{"compound": "InGaZnO4 with an amorphous structure", "system": "Ga atom (neighbours O at 1.80, 1.86, 1.86 and 1.92 Å; nearest metal Ga at 2.72 Å; 2.75 Å from the defect) at an O vacancy (charge +2; the missing O was bonded to 2 Ga and 1 Zn; nearest metals Ga at 1.6 Å, Zn at 1.9 Å, Zn at 2.5 Å, Ga at 2.8 Å and Zn at 3.1 Å)", "method": "LAK ΔSCF on r2SCAN geometries", "remark": "not checked against measurements; a learned potential made the glass; includes a lasting rearrangement of the glass; without the cell's charged background, about 0.2 eV higher per unit of positive charge", "Ga 2p XPS binding energy shift vs. the mean over Ga atoms in the defect-free film [eV]": 0.19}
{"compound": "amorphous In-Ga-Zn oxide (In:Ga:Zn = 3:1:2)", "system": "Ga atom (neighbours O at 1.85, 1.91, 1.96, 1.98 and 2.00 Å; nearest metal Zn at 2.95 Å; 2.64 Å from the defect) at interstitial H (charge +1; as a hydroxyl; nearest metals Zn at 2.4 Å, In at 2.5 Å, Ga at 2.6 Å, Ga at 2.9 Å and In at 2.9 Å)", "method": "r2SCAN ΔSCF", "remark": "not checked against measurements; a learned potential made the glass; includes a lasting rearrangement of the glass; without the cell's charged background, about 0.2 eV higher per unit of positive charge", "Ga 2p XPS binding energy shift vs. the mean over Ga atoms in the defect-free film [eV]": -0.48}
{"compound": "Ga2O3 with an amorphous structure", "system": "Ga atom (neighbours O at 1.86, 1.92 and 1.94 Å; H at 1.54 Å; nearest metal Ga at 3.16 Å; 1.54 Å from the defect) at an O vacancy holding one H (charge +1; as H on metal; the missing O was bonded to 3 Ga; nearest metals Ga at 1.7 Å, Ga at 2.5 Å, Ga at 2.6 Å, Ga at 3.6 Å and Ga at 3.6 Å)", "method": "LAK ΔSCF on r2SCAN geometries", "remark": "not checked against measurements; a learned potential made the glass; includes a lasting rearrangement of the glass; without the cell's charged background, about 0.2 eV higher per unit of positive charge", "Ga 2p XPS binding energy shift vs. the mean over Ga atoms in the defect-free film [eV]": 0.09}
{"compound": "amorphous InGaO_x (In/Ga = 1/5)", "system": "Ga atom (neighbours O at 1.92, 1.98, 1.99 and 2.02 Å; H at 1.61 Å; nearest metal Ga at 2.90 Å; 1.61 Å from the defect) at an O vacancy holding one H (charge -1; as H on metal; the missing O was bonded to 3 Ga; nearest metals Ga at 1.9 Å, Ga at 2.0 Å, Ga at 2.6 Å, Ga at 3.2 Å and Ga at 3.4 Å)", "method": "r2SCAN ΔSCF", "remark": "not checked against measurements; a learned potential made the glass; metals trap two of the electrons, and in HSE06 such forms are almost never as stable as charge +1; without the cell's charged background, about 0.2 eV higher per unit of positive charge", "Ga 2p XPS binding energy shift vs. the mean over Ga atoms in the defect-free film [eV]": -0.29}
{"compound": "a-InGaZnO (In:Ga:Zn = 2:1:1)", "system": "nearest metal to an H on metal at an O vacancy holding one H (charge -1; with two electrons trapped on metals)", "method": "HSE06 ΔSCF on r2SCAN geometries", "remark": "not checked against measurements; a learned potential made the glass; without the cell's charged background, about 0.2 eV higher per unit of positive charge; most sites may ionize in a larger cell; some sites aren't minima in HSE06; some sites include a lasting rearrangement of the glass; most sites are probably less stable than at charge +1", "Ga 2p XPS binding-energy shift from the element's average in the defect-free film (mean over 6 Ga-occupied sites) [eV]": 0.03, "Ga 2p BE shift vs. the defect-free film's Ga mean (lowest of 6 Ga sites) [eV]": -0.51, "Ga 2p binding energy minus its mean over Ga atoms in the defect-free film, highest of 6 sites where the atom in question is Ga [eV]": 0.31}
{"compound": "Si3N4 on polar-face Al0.25Ga0.75N", "system": "Ga atom (bonded to 1 H at 1.61 Å and 3 N at 1.96 to 1.98 Å; 0.6 Å into the Al0.25Ga0.75N from the interface at the metal face (0001) of Al0.25Ga0.75N) in a stack", "method": "PBEsol ΔSCF on HSE06 geometries", "remark": "atoms' shifts narrowly missed their lab check; one small model of the interface", "gallium 2p binding energy minus its average over the interior of the Al0.25Ga0.75N [eV]": -0.09, "initial-state contribution to the Ga 2p core-level shift relative to the mean line inside the Al0.25Ga0.75N [eV]": -0.03, "screening contribution to the Ga 2p binding energy shift relative to the average in the Al0.25Ga0.75N interior [eV]": -0.06}
{"compound": "a-InGaZnO (In:Ga:Zn = 1:2:1)", "system": "Ga atom (neighbours O at 1.85, 1.86, 1.88 and 2.28 Å; H at 1.66 Å; nearest metal Ga at 2.87 Å; 1.66 Å from the defect) at an O vacancy holding two H (charge 0; as two H on metals; the missing O was bonded to 1 In, 2 Ga and 1 Zn; nearest metals Zn at 1.9 Å, Ga at 2.0 Å, In at 2.2 Å, Ga at 3.0 Å and Ga at 3.2 Å)", "method": "r2SCAN ΔSCF", "remark": "not checked against measurements; a learned potential made the glass; includes a lasting rearrangement of the glass", "Ga 2p XPS binding energy shift vs. the mean over Ga atoms in the defect-free film [eV]": -0.23}
{"compound": "wurtzite gallium mononitride", "space_group": "P6_3mc", "system": "F_N–As_N center, charge +2, atom: Ga with 2 N at 1.87 Å, 1 As at 2.23 Å and 1 F at 2.28 Å, 2.2 Å from the defect", "method": "r2SCAN ΔSCF", "remark": "such values missed their lab check, which had only other elements", "Ga 2p binding energy shift with respect to the pristine bulk [eV]": 1.43, "initial-state term of ΔE_B(Ga 2p) (defective minus perfect crystal) [eV]": 1.68, "ΔE_B(Ga 2p) due to final-state effects (vs. the pristine host) [eV]": -0.25}
{"compound": "amorphous GaZnO_x (Ga/Zn = 1/2)", "system": "metal with a share of the trapped electrons at an O vacancy (charge 0)", "method": "HSE06 ΔSCF on r2SCAN geometries", "remark": "not checked against measurements; a learned potential made the glass; some sites include a lasting rearrangement of the glass", "Ga 2p XPS binding-energy shift from the element's average in the defect-free film (mean over 9 Ga-occupied sites) [eV]": -0.23, "Ga 2p BE shift vs. the defect-free film's Ga mean (lowest of 9 Ga sites) [eV]": -0.51, "Ga 2p binding energy minus its mean over Ga atoms in the defect-free film, highest of 9 sites where the atom in question is Ga [eV]": 0.05, "Ga 2p binding energy shift scatter (1σ, 9 sites where the selected atom is Ga) [eV]": 0.19}
{"compound": "a-InGaZnO (In:Ga:Zn = 4:2:3)", "system": "Ga atom (with a share of the trapped electrons; neighbours O at 1.88, 1.89 and 1.95 Å; nearest metal Ga at 2.77 Å; 1.53 Å from the defect) at an O vacancy (charge 0; the missing O was bonded to 2 In and 2 Ga; nearest metals Ga at 1.5 Å, Ga at 1.9 Å, In at 2.4 Å, In at 2.5 Å and Zn at 3.5 Å)", "method": "r2SCAN ΔSCF", "remark": "not checked against measurements; a learned potential made the glass; it may ionize in a larger cell", "Ga 2p XPS binding energy shift vs. the mean over Ga atoms in the defect-free film [eV]": -0.57}
{"compound": "coherent epitaxial film of Al0.25Ga0.75N on the (0001) surface of GaN", "system": "Ga atom (bonded to 4 N at 1.89 to 2.34 Å and 1 H at 1.94 Å; bonded to the added H; 3.4 Å into the Al0.25Ga0.75N from the interface at the Ga face (0001) of GaN) at interstitial H (charge +1; 5.4 Å into the Al0.25Ga0.75N from the interface at the Ga face (0001) of GaN) in a stack", "method": "r2SCAN ΔSCF on HSE06 geometries", "remark": "atoms' shifts narrowly missed their lab check; one small model of the interface; the alloy is an ordered stand-in; includes this model's interface dipole", "ΔBE(Ga 2p) vs. the interior average of defect-free GaN [eV]": 1.20}
{"compound": "amorphous GaZnO_x (Ga/Zn = 5/1)", "system": "Ga atom (with a share of the trapped electrons; neighbours O at 1.84, 1.95 and 1.95 Å; nearest metal Ga at 2.41 Å; 2.42 Å from the defect) at interstitial H (charge -1; as a hydroxyl; nearest metals Ga at 2.3 Å, Ga at 2.4 Å, Ga at 2.4 Å, Ga at 2.9 Å and Ga at 3.0 Å)", "method": "HSE06 ΔSCF on r2SCAN geometries", "remark": "not checked against measurements; a learned potential made the glass; metals trap two of the electrons, and in HSE06 such forms are almost never as stable as charge +1; without the cell's charged background, about 0.2 eV higher per unit of positive charge", "Ga 2p XPS binding energy shift vs. the mean over Ga atoms in the defect-free film [eV]": -0.91}
{"compound": "a-InGaZnO (In:Ga:Zn = 4:1:1)", "system": "Ga atom (neighbours O at 1.88, 1.91, 1.92 and 1.99 Å; H at 1.72 Å; nearest metal In at 3.05 Å; 1.72 Å from the defect) at an O vacancy holding two H (charge 0; as two H on metals; the missing O was bonded to 2 In, 1 Ga and 1 Zn; nearest metals Ga at 2.0 Å, In at 2.4 Å, Zn at 2.4 Å, In at 2.5 Å and In at 3.2 Å)", "method": "r2SCAN ΔSCF", "remark": "not checked against measurements; a learned potential made the glass", "Ga 2p XPS binding energy shift vs. the mean over Ga atoms in the defect-free film [eV]": -0.15}
{"compound": "amorphous In-Ga-Zn oxide (In:Ga:Zn = 3:2:1)", "system": "Ga atom (neighbours O at 1.81, 1.85 and 1.89 Å; H at 1.61 Å; nearest metal Ga at 3.19 Å; 1.61 Å from the defect) at an O vacancy holding two H (charge +2; as one H on metal and a hydroxyl; the missing O was bonded to 2 In, 1 Ga and 1 Zn; nearest metals Ga at 1.9 Å, Zn at 2.4 Å, In at 2.7 Å, In at 3.0 Å and In at 3.7 Å)", "method": "HSE06 ΔSCF on r2SCAN geometries", "remark": "not checked against measurements; a learned potential made the glass; without the cell's charged background, about 0.2 eV higher per unit of positive charge", "Ga 2p XPS binding energy shift vs. the mean over Ga atoms in the defect-free film [eV]": 0.26}
{"compound": "a-InGaZnO (In:Ga:Zn = 5:1:3)", "system": "Ga atom (with a share of the trapped electrons; neighbours O at 1.87, 1.87 and 1.98 Å; nearest metal In at 2.71 Å; 2.09 Å from the defect) at an O vacancy holding one H (charge -1; as H on metal; the missing O was bonded to 1 Ga and 2 Zn; nearest metals Zn at 2.0 Å, Zn at 2.0 Å, Ga at 2.1 Å, In at 2.6 Å and Ga at 3.3 Å)", "method": "r2SCAN ΔSCF", "remark": "not checked against measurements; a learned potential made the glass; metals trap two of the electrons, and in HSE06 such forms are almost never as stable as charge +1; without the cell's charged background, about 0.2 eV higher per unit of positive charge", "Ga 2p XPS binding energy shift vs. the mean over Ga atoms in the defect-free film [eV]": -0.16}
{"compound": "amorphous InGaO_x (In/Ga = 3/1)", "system": "nearest metal to an H on metal at an O vacancy holding two H (charge 0)", "method": "HSE06 ΔSCF on r2SCAN geometries", "remark": "not checked against measurements; a learned potential made the glass", "Ga 2p XPS binding-energy shift from the element's average in the defect-free film (mean over 6 Ga-occupied sites) [eV]": -0.17, "Ga 2p BE shift vs. the defect-free film's Ga mean (lowest of 6 Ga sites) [eV]": -0.78, "Ga 2p binding energy minus its mean over Ga atoms in the defect-free film, highest of 6 sites where the atom in question is Ga [eV]": 0.15, "Ga 2p binding energy shift scatter (1σ, 6 sites where the selected atom is Ga) [eV]": 0.33}
{"compound": "a-HfO2/a-In3GaZn2O8 stack", "system": "Ga atom (bonded to 3 O at 1.85 to 1.98 Å and 1 Zn at 2.48 Å; 5.2 Å from the defect's centre; 1.1 Å into the amorphous In3GaZn2O8 from the interface) at an O vacancy with added H (charge +1; 0.4 Å into the amorphous HfO2 from the interface) in a stack", "method": "HSE06 ΔSCF", "remark": "atoms' shifts narrowly missed their lab check; one small model of the interface; atoms move off their sites; the passivant doesn't stay bonded at the defect", "Ga 2p CLS vs. mean BE inside defect-free a-In3GaZn2O8 [eV]": -0.18}
{"compound": "a-InGaZnO (In:Ga:Zn = 2:3:1)", "system": "Ga atom (neighbours O at 1.81, 1.86 and 1.88 Å; H at 1.60 Å; nearest metal Zn at 3.06 Å; 1.6 Å from the defect) at an O vacancy holding one H (charge +1; as H on metal; the missing O was bonded to 2 In, 1 Ga and 1 Zn; nearest metals Ga at 1.8 Å, In at 2.1 Å, Zn at 2.5 Å, In at 2.5 Å and In at 3.6 Å)", "method": "r2SCAN ΔSCF", "remark": "not checked against measurements; a learned potential made the glass; without the cell's charged background, about 0.2 eV higher per unit of positive charge", "Ga 2p XPS binding energy shift vs. the mean over Ga atoms in the defect-free film [eV]": 0.08}
{"compound": "wurtzite ZnO", "space_group": "P63mc", "system": "Ga on Zn's site next to Sn on Zn's site, charge +1, atom: Ga with 4 O at 1.84 to 1.87 Å, part of the defect", "method": "r2SCAN ΔSCF", "remark": "such values missed their lab check, which had only other elements", "Ga 2p BE shift referenced to the gallium-on-zinc defect with charge +1 [eV]": -0.16, "initial-state Ga 2p binding-energy shift with respect to the Ga_Zn defect with charge +1 [eV]": -0.07, "Ga 2p XPS shift due to final-state effects (referenced to gallium substituting for zinc in the +1 charge state) [eV]": -0.09}
{"compound": "amorphous In-Ga oxide (In:Ga = 1:1)", "system": "Ga atom (with a share of the trapped electrons; neighbours O at 1.86, 1.87 and 1.94 Å; nearest metal In at 2.53 Å; 2.6 Å from the defect) at interstitial H (charge -1; as a hydroxyl; nearest metals Ga at 2.6 Å, In at 2.6 Å, In at 2.6 Å, In at 2.7 Å and In at 3.2 Å)", "method": "HSE06 ΔSCF on r2SCAN geometries", "remark": "not checked against measurements; a learned potential made the glass; it may ionize in a larger cell; metals trap two of the electrons, and in HSE06 such forms are almost never as stable as charge +1; without the cell's charged background, about 0.2 eV higher per unit of positive charge", "Ga 2p XPS binding energy shift vs. the mean over Ga atoms in the defect-free film [eV]": -0.74}
{"compound": "Al0.25Ga0.75N(0001)–Al2O3 interface structure", "system": "Ga atom (bonded to 3 N at 2.02 to 2.04 Å and 1 Al at 2.61 Å; 1.5 Å from the defect's centre; 0.7 Å into the Al0.25Ga0.75N from the interface at the Ga face (0001) of Al0.25Ga0.75N) at an O vacancy (charge 0; 0.8 Å into the amorphous Al2O3 from the interface at the Ga face (0001) of Al0.25Ga0.75N) in a stack", "method": "r2SCAN ΔSCF on HSE06 geometries", "remark": "atoms' shifts narrowly missed their lab check; one small model of the interface; the glass has partly ordered", "Ga 2p core-level shift relative to the same atom in the defect-free structure [eV]": -0.54}
{"compound": "amorphous In-Ga-Zn oxide (In:Ga:Zn = 1:3:2)", "system": "Ga atom (with a share of the trapped electrons; neighbours O at 1.89, 1.92 and 1.94 Å; nearest metal Zn at 2.38 Å; 3.25 Å from the defect) at interstitial H (charge -1; as a hydroxyl; nearest metals Zn at 2.4 Å, Zn at 2.5 Å, Ga at 2.5 Å, Zn at 2.8 Å and In at 3.1 Å)", "method": "r2SCAN ΔSCF", "remark": "not checked against measurements; a learned potential made the glass; metals trap two of the electrons, and in HSE06 such forms are almost never as stable as charge +1; includes a lasting rearrangement of the glass; without the cell's charged background, about 0.2 eV higher per unit of positive charge", "Ga 2p XPS binding energy shift vs. the mean over Ga atoms in the defect-free film [eV]": -0.83}
{"compound": "ZB gallium monoarsenide", "system": "B_As defect, charge -2, atom: Ga with 1 B at 2.08 Å and 3 As at 2.53 Å, 2.1 Å from the defect", "method": "HSE06 ΔSCF on r2SCAN geometries", "remark": "such values missed their lab check, which had only other elements; one k-point can split like atoms by about 0.3 eV", "Ga 2p binding energy shift with respect to the pristine bulk [eV]": -1.00}
{"compound": "bixbyite diindium trioxide", "system": "O_i–Ga_In center, charge 0, on the In site with 6 O at 2.13 to 2.23 Å, atom: Ga with 6 O at 1.91 to 2.24 Å, part of the defect", "method": "PBEsol ΔSCF on r2SCAN geometries", "remark": "such values missed their lab check, which had only other elements", "Ga 2p BE shift referenced to the gallium-on-indium defect with charge 0 [eV]": -0.09}
{"compound": "diamond cubic Si", "space_group": "Fd-3m", "system": "As on Si's site next to Ga on Si's site, charge 0, atom: Ga with 3 Si at 2.38 Å and 1 As at 2.49 Å, part of the defect", "method": "PBEsol ΔSCF on r2SCAN geometries", "remark": "such values missed their lab check, which had only other elements; one k-point can split like atoms by about 0.3 eV", "Ga 2p BE shift referenced to the gallium-on-silicon defect with charge -1 [eV]": 0.65}
{"compound": "Al2O3 on cation-terminated In0.5Ga0.5As(001)", "system": "Ga atom (bonded to 3 As at 2.37 to 2.42 Å; 3.3 Å from the defect's centre; 3.9 Å into the In0.5Ga0.5As from the interface) at an As vacancy (charge +3; 1.9 Å into the In0.5Ga0.5As from the interface) in a stack", "method": "PBEsol ΔSCF on HSE06 geometries", "remark": "atoms' shifts narrowly missed their lab check; one small model of the interface; the alloy is an ordered stand-in; includes a wider rearrangement of the stack; a bond of the stack has broken", "ΔBE(Ga 2p) vs. the interior average of defect-free In0.5Ga0.5As [eV]": 0.70, "initial-state contribution to the Ga 2p core-level shift relative to the mean line position inside defect-free In0.5Ga0.5As [eV]": 0.80, "final-state shift ΔE_fin(Ga 2p) relative to the defect-free In0.5Ga0.5As interior mean [eV]": -0.10}
{"compound": "coherent epitaxial film of Al0.25Ga0.75As on the (001) surface of GaAs", "system": "Ga atom (bonded to 4 As at 2.46 Å; 6.4 Å into the Al0.25Ga0.75As from the interface) in a stack", "method": "r2SCAN ΔSCF on HSE06 geometries", "remark": "atoms' shifts narrowly missed their lab check; one small model of the interface; the alloy is an ordered stand-in; includes this model's interface dipole", "gallium 2p binding energy minus its average over the interior of the GaAs [eV]": 0.04}
{"compound": "CuAu-I ordered In0.5Ga0.5As", "system": "As_i defect, In and Ga in alternate (001) planes (the real alloy is mostly random), charge +1, atom: Ga with 3 As at 2.33 to 2.39 Å, part of the defect", "method": "r2SCAN ΔSCF", "remark": "such values missed their lab check, which had only other elements; one k-point can split like atoms by about 0.3 eV", "Ga 2p binding energy shift with respect to the pristine bulk [eV]": 0.42, "initial-state term of ΔE_B(Ga 2p) (defective minus perfect crystal) [eV]": 0.51, "ΔE_B(Ga 2p) due to final-state effects (vs. the pristine host) [eV]": -0.09}
{"compound": "amorphous In-Ga-Zn oxide (In:Ga:Zn = 1:4:1)", "system": "Ga atom (with a share of the trapped electrons; neighbours O at 1.90, 1.90 and 1.91 Å; nearest metal Ga at 2.46 Å; 1.57 Å from the defect) at an O vacancy (charge 0; the missing O was bonded to 1 In and 2 Ga; nearest metals Ga at 1.3 Å, Ga at 1.6 Å, In at 2.2 Å, In at 3.4 Å and Ga at 3.4 Å)", "method": "r2SCAN ΔSCF", "remark": "not checked against measurements; a learned potential made the glass", "Ga 2p XPS binding energy shift vs. the mean over Ga atoms in the defect-free film [eV]": -0.24}
{"compound": "β-phase Ga2O3(-201) with an amorphous Al2O3 overlayer", "system": "Ga atom (bonded to 3 O at 1.78 to 1.81 Å and 1 F at 1.95 Å; bonded to the added F; 0.5 Å into the β-Ga2O3 from the interface) at an O vacancy with added F (charge +1; 1.1 Å into the β-Ga2O3 from the interface) in a stack", "method": "PBEsol ΔSCF on HSE06 geometries", "remark": "atoms' shifts narrowly missed their lab check; one small model of the interface; the glass has partly ordered", "Ga 2p core-level shift relative to the same atom in the defect-free structure [eV]": 0.96, "initial-state term of ΔE_B(Ga 2p) relative to the same atom in the defect-free model [eV]": 0.92, "contribution of final-state screening to the gallium 2p XPS shift compared with the same atom without the defect [eV]": 0.04}
{"compound": "alpha-Al2O3", "space_group": "R-3c", "system": "C on O's site next to Ga on Al's site, charge -2, atom: Ga with 1 C at 1.86 Å and 5 O at 1.90 to 2.26 Å, part of the defect", "method": "r2SCAN ΔSCF", "remark": "such values missed their lab check, which had only other elements", "Ga 2p BE shift referenced to the gallium-on-aluminum defect with charge 0 [eV]": -1.68, "initial-state Ga 2p binding-energy shift with respect to the Ga_Al defect with charge 0 [eV]": -1.34, "Ga 2p XPS shift due to final-state effects (referenced to gallium substituting for aluminum in the 0 charge state) [eV]": -0.34}
{"compound": "ordered Hf0.5Zr0.5O2", "space_group": "Pc", "system": "Ga_Hf–F_O center, polar orthorhombic phase, Hf and Zr in alternate (001) planes, charge 0, on the O site with 2 Hf at 2.04 to 2.13 Å and 1 Zr at 2.17 Å, atom: Ga with 6 O at 1.91 to 2.44 Å and 1 F at 2.42 Å, part of the defect", "method": "HSE06 ΔSCF on r2SCAN geometries", "remark": "such values missed their lab check, which had only other elements", "Ga 2p BE shift referenced to the gallium-on-hafnium defect with charge -1 [eV]": 0.31}